Simulation summary

Crystal & Symmetry & Case & Theory & Remark & Result \\
\hline
product complex of the gas-phase protolysis Ta((CH3)3CN)(N(CH3)2)3 + HCOOH → Ta((CH3)3CN)(N(CH3)2)2(HCOO) + HN(CH3)2 & - & multiplicity = 1 & PBE0-D3(BJ)//ωB97X-D3(BJ) & not checked against measurements & ΔH(298 K) relative to separated reactants -149.0 kJ/mol \\
H$_{3}$PO$_{4}$-assisted hydrolysis of the Si–Ge bond in the SiGe cluster model Si(OH)$_{3}$-GeH$_{3}$ in aqueous solution & - & microsolvated by 3 extra waters, 1 mol/L etchant, associative route & LC-ωPBE-D3(BJ)/SMD//B3LYP-D4 & this method missed its lab check & ΔG(separated reactants → reactant complex) at 25 °C 15.6 kJ/mol; first transition-state free energy referenced to the reactants at infinite separation (silicon–oxygen bond formation, 25 °C) 69.9 kJ/mol; Gibbs free energy of the first intermediate (adduct) relative to the separated reactants at 25 °C 68.1 kJ/mol; ΔG$_{TS2}$ (Si-Ge breaking + H transfer, T = 25 °C, relative to the free reactants) 102.3 kJ/mol; Gibbs free energy of the second intermediate (bond cleaved, new group on the central atom) relative to the separated reactants at 25 °C 83.5 kJ/mol; Gibbs free energy of TS3 (2 H transfers) relative to the separated reactants at 25 °C 77.2 kJ/mol \\
oxidation of the Si–H bond in the silicon cluster model Si(SiH$_{3}$)$_{3}$–H by aqueous Cl$_{2}$ & - & 3 further explicit waters, etchant at 1 mol/L & ωB97M-V/C-PCM//B3LYP-D4 & this method missed its lab check & ΔG(separated reactants → reactant complex) at 25 °C 35.7 kJ/mol; ΔG$_{PC}$ relative to isolated reactants (T = 25 °C) -276.1 kJ/mol \\
hydroxylated wurtzite ZnO(0001), with 5.6 bridging OH per nm² & - & C atom (in C2H5OZn; bonded to 3 H and C) of the adsorbed product of the step O-ZnEt* + N2O → O-Zn(OEt)* + N2 (earlier: ZnEt2 binds at O-H and loses Et as C2H6), coverage 0.92 per nm² & HSE06 ΔSCF on r²SCAN+rVV10 geometries & not checked against measurements; the slab has an unscreened polarization field; the product may have lower forms & core-level C 1s binding-energy shift relative to C bonded to 3 H and C in gaseous ZnEt2 -2.36 eV \\
InGaZnO4 & P2/m & Ga on Zn's site next to W on In's site, with its cations ordered, on the In site with 6 O neighbours at a mean 2.19 Å, net spin 1 μB at charge +3 and 2 μB at charge +2 & DD-r²SCAN & the pair isn't bound at some charges; such values missed their lab check & vertical luminescence energy for conduction-band electron capture, initial defect charge +3 0.25 eV; E$_{opt}$ (vertical), electron photoionization to the conduction band from charge +2 2.33 eV; vertical emission energy for radiative hole capture at charge state +2 1.75 eV; vertical valence-band-to-defect transition energy, initial charge +3 3.84 eV \\
2H-MoS$_{2}$ & - & nearest-neighbor O$_\text{S}$–F$_\text{S}$ pair, 2H polytype, at the measured lattice, charge -1, Cs symmetry, local vibrational mode: the 2nd highest of 4 & r2SCAN meta-GGA & may lie within the host's longitudinal optical band & harmonic frequency ω 504 cm-1 \\
antiparallel bilayer of MgCl$_{2}$ on SnS$_{2}$ halfway between AbC AcB and AbC BaC stacking & - & registry given bottom first, anions in caps, strained to a shared lattice constant a & r²SCAN+rVV10 & not checked against measurements & energy measured from that of the AbC AcB stacking sequence 11.30 meV per unit cell; spacing of the atomic planes bounding the van der Waals gap 3.251 angstrom; ΔV (top vacuum − bottom vacuum) 75.1 mV \\
low-cristobalite SiO$_{2}$(101) (single-silanol coverage: 4.9 nm⁻²) & - & band of the antisymmetric C-H stretch of CH2 bonded to two C (2 modes per cell) at the reacting site after the step O-H* + Ir(MeCp)(chd) → O-Ir(chd)* + MeCpH (chd = 1,3-cyclohexadiene), slab model with a cell area of 1.6 nm² & DFT (PBEsol) & the product may have lower forms & average length of the stretching bonds 1.104 angstrom \\
amorphous Ga-Zn oxide (Ga:Zn = 2:1) & - & 12 O atoms (those within 4 Å of the defect) at an O vacancy (charge +2; the missing O was bonded to 2 Ga and 1 Zn; nearest metals Zn at 2.4 Å, Ga at 2.5 Å, Ga at 2.8 Å, Ga at 2.9 Å and Zn at 3.3 Å) & r2SCAN meta-GGA & not checked against measurements; a learned potential made the glass; without the cell's charged background, about 0.2 eV higher per unit of positive charge & site-averaged initial-state O 1s CLBE shift relative to the same sites without the defect 0.08 eV \\
α-Al2O3 & R-3c & Ca on Al's site next to Ga on Al's site, charge 0, spin 1/2, about C1 symmetry, nucleus: O with 2 Al at 1.87 to 1.93 Å, 1 Ga at 1.93 Å and 1 Ca at 2.15 Å, 2.18 Å from the atom with the most spin & DD-PBE0 on HSE06 geometries & - & isotropic hyperfine interaction with the oxygen-17 nucleus -66.1 MHz; uniaxial hyperfine constant b of the oxygen-17 nucleus (A∥ = a + 2b) -61.0 MHz; ¹⁷O quadrupole coupling constant -5.35 MHz; N↑ − N↓ in the atom's Voronoi cell 0.359 electrons \\
monoclinic (P21/c) ZrO2 with Si on 3.12% of the cation sites and Ti on 3.12% of the cation sites & - & stress-free, one quasi-random Zr30SiTiO64 cell & r²SCAN+rVV10 & - & effective coordination number of Si 4.0; mean Si bond length 1.667 angstrom; effective coordination number of Zr 6.6; mean Zr bond length 2.136 angstrom; effective coordination number of Ti 5.0; mean Ti bond length 1.965 angstrom \\
rock salt Al0.75Sc0.25N with C on 4.17% of the anion sites and O on 4.17% of the anion sites & - & zero pressure, one Al$_{36}$Sc$_{12}$C$_{2}$N$_{44}$O$_{2}$ SQS & r²SCAN+rVV10 & not checked against measurements & lattice parameter a 4.180 angstrom \\
amorphous InGaZnO_x (In/Ga/Zn molar ratio 1/1/2) & - & O atom (bonded to 1 In, 1 Ga and 2 Zn; 2.98 Å from the defect) at an O vacancy holding one H (charge -1; as H on metal; the missing O was bonded to 2 In and 2 Zn; nearest metals Zn at 1.9 Å, In at 2.1 Å, Zn at 2.7 Å, In at 3.0 Å and Ga at 3.2 Å) & r2SCAN meta-GGA & such values missed their lab check; a learned potential made the glass; metals trap two of the electrons, and in HSE06 such forms are almost never as stable as charge +1 & C_Q(¹⁷O) -2.19 MHz; EFG tensor asymmetry 0.71 \\
interstitial F in the subsurface of Si/Ti-terminated Ti$_{5}$Si$_{3}$(0001) & - & F coverage of 2.1 atoms/nm², most favorable site at most 2.15 Å beneath the surface & r²SCAN+rVV10 on rescaled rev-vdW-DF2 geometries & the same calculation in rev-vdW-DF2 missed its lab check on pure metals; the slab may have a lower magnetic state; not fully relaxed; reference state: not fully relaxed & energy with respect to surface-adsorbed F 1.45 eV \\
hydroxylated anatase TiO$_{2}$ (001) facet with 4.7 singly coordinated OH groups per nm² & - & Zr atom (in C11H24N3Zr; bonded to 3 N and 5 C, and to O of the surface) of reacted ZrCp(NMe2)3 (turned into C11H24N3Zr (with H from the slab, on O)), coverage 0.78 × 10¹⁴ cm⁻² & PBEsol ΔSCF on r²SCAN+rVV10 geometries & its lab check passed, but had no case like this; the real surface's full reconstruction is left out; its calibration, in a metal, may not carry over; other products may be lower; less sure for a transition metal in a compound & Zr 3d5/2 core-level binding energy (CLBE, from the surface's pre-adsorption vacuum level, aligned to one measured peak) 185.62 eV \\
Si(001)-2×1 with all other surface sites capped by H & - & band of the Si-Si stretch of SiH3 bonded to Si (mixed with the motion of the slab's own bonds; one mode per cell) at the reacting site after the step Si2H6(g) → Si2H5* + H* (at the two atoms of one dimer (bare Si and bare Si)), slab model with a cell area of 2.4 nm² & r²SCAN+rVV10 & not checked against measurements; the product may have lower forms & IR band intensity per simulation cell (electric field along the surface normal) 0.0 km/mol \\
intermetallic Pd$_{2}$Al$_{3}$ & No. 164 & suspended (11$\bar{2}$0)-oriented film, 0.63 nm in thickness,, 3-layer slab & r2SCAN meta-GGA & not checked against measurements & per-atom excess energy E$_{exc}$ vs. bulk (0 K) 0.467 eV atom⁻¹; surface excess energy based on nominal area at 0 K 1.49 J m⁻² \\
TaN (tantalum nitride) & No. 187 & Be diffusing by the vacancy mechanism, on the N sublattice, in a pair with one N vacancy & optB86b-vdW on r²SCAN geometries & not checked against measurements; may not be converged with the cell's size & solute–vacancy binding energy (positive = attractive) 0.73 eV \\
bare Rh(111) & - & band of the skeletal bend at CH bonded to two C and Ru (mixed with the antisymmetric Ru-C stretch of CH bonded to two C and Ru; the lower in wavenumber of 2 such; 2 modes per cell) at the reacting site after the step RuCp2 → Ru(C5H5)* + C5H5*, 1.0 nm² cell & r²SCAN+rVV10 & not checked against measurements; the product may have lower forms & IR band intensity per simulation cell (electric field along the surface normal) 0.0 km/mol \\
an N vacancy near the interface of amorphous Al2O3 on amorphous Si3N4 & - & 4.1 Å into the amorphous Si3N4 from interface 2, at a site bonded to 2 Si & HSE06 hybrid DFT & one site in one model; its rebonding leaves an atom further out short of a bond & total spin magnetisation in charge state +2 1 Bohr magnetons; shortest Si···Si separation across the vacancy, charge state +2 3.14 angstrom; largest Hirshfeld-projected spin on any one atom, an Si atom, charge state +2 0.26 Bohr magnetons \\
rock-salt MgO & - & nearest-neighbor H$_\text{i}$–N$_\text{O}$ pair, charge +1, Cs but nearly C3v symmetry, local vibrational mode: the 2nd highest of 3, a bend or wag of H across its bond to N & PBEsol at r²SCAN's lattice & - & harmonic frequency ω 1197 cm-1 \\
amorphous InGaZnO_x (In/Ga/Zn molar ratio 4/2/3) & - & In atom (neighbours O at 2.03, 2.06 and 2.10 Å; nearest metal Zn at 2.70 Å; 3.54 Å from the defect) with the most spin in its sphere at an O vacancy holding one H (charge 0; as H on metal; the missing O was bonded to 2 In and 1 Zn; nearest metals Zn at 1.8 Å, In at 1.8 Å, In at 3.3 Å, Ga at 3.5 Å and In at 3.5 Å) & HSE06 on r²SCAN geometries & not checked against measurements; a learned potential made the glass; it may ionize in a larger cell; this method's Ga and In couplings were 30 to 70% too small in two measured radicals; the isotropic part lacks core polarization; this form is never the stable one in HSE06 & isotropic hyperfine parameter a for In-115 4843 MHz; weakest principal hyperfine coupling to the indium-115 nucleus 4749 MHz; A$_{mid}$(¹¹⁵In) (hyperfine principal value of intermediate magnitude) 4752 MHz; principal value of A(¹¹⁵In) with the largest magnitude 5029 MHz \\
reaction AlH3(N(CH3)3)* → AlH2(N(CH3)3)* + H* on Al-terminated Al3Ta(110) precovered with 7.2 Cl per nm² & - & periodic surface cell of 1.4 square nanometres & optB88-vdW//rev-vdW-DF2 & the same calculation in rev-vdW-DF2 missed its lab check on clean surfaces' barriers; the surface itself rearranges; an adsorbed state may be short-lived; the layer has a lower arrangement that the search missed; may include a further rebuilding of the surface & forward activation barrier from the adsorbed reactant 0.08 eV \\
solid V(C16H22Si2) (C16H22Si2 has SMILES C[Si](C)(c1ccccc1)[Si](C)(C)c1ccccc1) & - & 4 formula units per primitive unit cell of the Pnma molecular crystal & rev-vdW-DF2 & - & ⟨V–C⟩ 2.195 angstrom; intermolecular d$_{min}$(C···H) 2.67 angstrom; shortest intermolecular hydrogen–hydrogen contact distance 2.24 angstrom; intermolecular d$_{min}$(Si···H) 3.38 angstrom \\
an O vacancy near the interface of ZrO2/SiO2 on Si(001) & - & 1.0 Å into the amorphous ZrO2 from interface 3, the second interface of SiO2 with ZrO2, at a site bonded to 1 Si + 2 Zr & HSE06 hybrid DFT & one site in one model; shallow levels aren't counted & stable defect charge state q from VBM to CBM of Si 0.00 e \\
dissociation SiHCl$_{3}$* → SiCl$_{3}$* + H* on the mixed Ru/Si-terminated RuSi(110) surface (CsCl structure) precovered with 2.1 tmm per nm² & - & 0.97 nm² cell, tmm: trimethylenemethane & harmonic transition-state theory on RPBE//rev-vdW-DF2 & a lower path may have been missed; any barrier to entering the layer is left out; may be too fast, as any rise to the separated fragments isn't counted & log10 of the reactive sticking probability at 300 °C, assuming no blocking by the layer -10.8 \\
intermetallic CuAl$_{2}$ & No. 140 & C16, [001](110) shear, all other σ$_{ij}$ = 0 & r2SCAN meta-GGA & - & stiffness of the softest long-wavelength acoustic mode at a shear strain of 17.5% 34.1 GPa; stiffness of the softest long-wavelength acoustic mode at a shear strain of 22.8% 20.9 GPa \\
hexagonal BN & - & nearest-neighbor C$_\text{N}$–B$_\text{N}$ pair, at the measured lattice, charge 0, spin 1/2, about C1 symmetry, nucleus: B with 2 N at 1.43 to 1.45 Å and 1 C at 1.54 Å, 2.56 Å from the atom with the most spin & r²SCAN on HSE06 geometries & - & nuclear quadrupole coupling constant of ¹¹B 3.97 MHz; N↑ − N↓ in the atom's Voronoi cell 0.025 electrons \\
the aqueous equilibrium [Hf(C2H3O2)(OH)5]²⁻ + C2H4O2 ⇌ [Hf(C2H3O2)2(OH)4]²⁻ + H2O & - & ligand, in any protonation state: acetate & DLPNO-CCSD(T)/CBS//B3LYP-D4 plus ωB97M-V/SMD solvation with no outer waters & not checked against measurements, and ωB97M-V/SMD's mean absolute error on binding constants is 9.3 log units & log K at 25 °C 5.1 \\
gaseous Ir(CH2CHCH2)(C2H5)I(CO)2 & - & - & ωB97X-D3(BJ) & - & molecular dipole moment 5.21 D \\
rock salt AlN with In on 4.17% of the cation sites and Lu on 4.17% of the cation sites & - & stress-free, one quasi-random Al44In2Lu2N48 cell & r²SCAN+rVV10 & - & effective coordination number of Al 5.9; mean Al bond length 2.035 angstrom; effective coordination number of Lu 6.0; mean Lu bond length 2.193 angstrom; effective coordination number of In 6.0; mean In bond length 2.179 angstrom \\
amorphous InGaZnO_x (In/Ga/Zn molar ratio 1/3/6) & - & O atom (neighbours Zn at 1.92 Å (which has 3 O), Zn at 1.96 Å (4 O), Zn at 2.03 Å (3 O), In at 2.35 Å (5 O); 2.66 Å from the defect) at an O vacancy (charge 0; the missing O was bonded to 1 Ga and 3 Zn; nearest metals Zn at 1.4 Å, Ga at 1.6 Å, Zn at 2.4 Å, Zn at 2.6 Å and Zn at 3.3 Å), 1 eV broadening applied, energy calibrant: measured ZnO peak & LAK with a full core hole on r²SCAN geometries & such values missed their lab check; a learned potential made the glass; includes a lasting rearrangement of the glass & O K-edge onset energy (σ = 0.25 Mb) 531.50 eV; O K-edge XAS centroid (528–548 eV) 538.36 eV; O K-edge XAS peak position (1st of 3 peaks) 534.1 eV; O K-edge absorption peak energy (2nd of 3 peaks) 537.9 eV; O K-edge XANES peak position (peak 3 of 3) 544.2 eV \\